crystal	space group	theory	result
NaGaPH	P3m1, #156	r2SCAN	in-plane (ab) hole effective mass 0.36 m_0; hole effective mass along the c axis 42 m_0
Ba2Zn3As2O2	I4/mmm	r2SCAN	in-plane (ab) hole effective mass 0.31 m_0; hole effective mass along the c axis 3.0 m_0
Nd2Cu2O5	Pbam	r2SCAN	hole effective mass along the c axis 0.92 m_0; a-axis hole effective mass 6.2 m_0; b-axis hole mass mh,b 7.4 m_0
K₂AuH₃	C2/c, #15	r2SCAN	b-axis hole mass mh,b 1.5 m_0; hole mass mh at 15 degrees from [101̄] 2.2 m_0; hole mass mh at 9 degrees from [101] 5.5 m_0